When an In atom (bonded to 5 O; 2.90 Å from the defect) at interstitial H (charge -1; as a hydroxyl; nearest metals Ga at 2.6 Å, Ga at 2.7 Å, Zn at 2.8 Å, In at 2.9 Å and In at 3.0 Å) in low-density non-crystalline InGaZnO4 (mass density 5.53 g/cm³) is calculated with DFT (r2SCAN) (remark: not checked against measurements; a learned potential made the glass; metals trap two of the electrons, and in HSE06 such forms are almost never as stable as charge +1; includes a lasting rearrangement of the glass; without the cell's charged background, about 0.2 eV higher per unit of positive charge; with the core hole its sign may differ), the ΔEB(In 1s, initial state) with respect to the pristine-film In average is -0.06 eV and the initial-state indium 1s core-electron binding energy minus that of the same atom without the defect is -0.04 eV.